First-principles data

Q: What does DFT-PBEsol give for the (11-20) face of InGa₂Al₂As₅ in R3m, No. 160 (4.1 Å thick)?
A: The surface formation energy is 0.6 J/m^2.

Q: What does MACE-MPA-0 (machine-learned potential) give for the (11-20) face of ordered AlP₀.₂As₀.₈ in R3m, No. 160 (8.0 Å thick)?
A: The surface formation energy is 0.7 J/m^2.

Q: What does PBE+D3 give for the (001) face of MgO (magnesia) in Fm-3m, No. 225 (4.2 Å thick)?
A: The surface formation energy is 1.4 J/m^2.
In experiments on it, the surface energy is 1.2 J/m² ((001) face, extrapolated to 0 K).

Task: estimate the DFT-r2SCAN result for the (11-20) face of CsCd₄P₃ in R-3m, No. 166 (6.5 Å thick).
Answer: surface formation energy 0.5 J/m^2

Q: What does PET-OMat-S (machine-learned potential) give for the (110) surface of zinc-blende FeN in F-43m (6.0 Å film)?
A: The surface formation energy is 1.4 J/m^2.

Q: What does DFT (LDA) give for the (11-20) face of CdZn₂Te₃ in P3m1, No. 156 (8.7 Å thick)?
A: The surface formation energy is 0.4 J/m^2.

Q: What does DFT-r2SCAN give for the (11-20) face of HfTaN₂ in P-6m2, No. 187 (9.0 Å thick) (remark: doubtful: it includes the strain energy of another functional's geometry)?
A: The surface formation energy is 2.5 J/m^2.

Task: estimate the MACE-MPA-0 (machine-learned potential) result for the (11-20) face of Co₂AlSi₂ in P-3m1, No. 164 (7.8 Å thick).
Answer: surface formation energy 1.6 J/m^2

Q: What does DFT-r2SCAN give for the (110) face of Li₂ClF in P4/mmm, No. 123 (16.5 Å thick)?
A: The surface formation energy is -0.3 J/m^2.

Q: What does DFT-PBE give for the (100) face of ordered Ge₀.₅Si₀.₅O₂ in Pmn2₁, No. 31 (8.4 Å thick) (remark: doubtful: it includes the strain energy of another functional's geometry)?
A: The surface formation energy is 1.9 J/m^2.

Q: What does DFT-PBE give for the (001) surface of SnS2 in Fd-3m (5.2 Å film) (remark: doubtful: it includes the strain energy of another functional's geometry)?
A: The surface formation energy is 0.4 J/m^2.

Task: estimate the DFT-PBE result for the (0001) surface of alpha-quartz GeO2 in P3221 (5.8 Å film).
Answer: surface formation energy 1.5 J/m^2